Simulation summary

substitutional nitrogen (N_O) with additional hydrogen near the a-HfO2/a-In3GaZn2O8 heterointerface, 6.4 Å into the a-In3GaZn2O8 from interface 1 by HSE06 (remark: one site in one model; includes a wider rearrangement of the stack; the passivant doesn't stay bonded at the defect; not checked against measurements) => binding energy (positive if bound) relative to interstitial H 6.3 Å into the amorphous In3GaZn2O8 (Fermi level at the VBM of amorphous In3GaZn2O8) 0.32 eV